Calculated properties

* ordered Ga0.8Al0.2P0.4As0.6 (R3m), +3% isotropic strain within the (0001) plane: SevenNet-l3i5 (machine-learned potential) lowest optical phonon at the zone centre (negative if imaginary) 47.00 cm⁻¹
* ordered Ga0.5Al0.5P0.5Sb0.5 (P-4m2): DFT (PBEsol) volume 24.3 Å³/atom
* As2Se3 (Pnma), on the lattice of As2S3: r²SCAN+D3(BJ) lowest optical phonon at the zone centre (negative if imaginary) 23.82 cm⁻¹
* Fe2CoGe (P4/mmm): HSE06 hybrid DFT density of states within about 0.2 eV of the Fermi level 0.274 states/eV per atom, spin polarisation near the Fermi level -13.00 %, largest spin moment on one atom 3.184 μB